[r²SCAN+U] LiU3O8 in Amm2, at 300 K: wavenumber below which modes carry 50% of the heat in a polycrystal with 100 nm grains = 75 cm^-1, wavenumber below which modes carry 90% of the heat in a polycrystal with 100 nm grains = 210 cm^-1